r2SCAN+rVV10 run on C7H4Ag2O6S (space group P-1) finished: nearest neighbours (H–O) = 0.99 Å, nearest neighbours (H–C) = 1.08 Å, nearest neighbours (C–O) = 1.26 Å, nearest neighbours (C–C) = 1.38 Å, nearest neighbours (O–S) = 1.46 Å, nearest neighbours (Ag–O) = 2.20 Å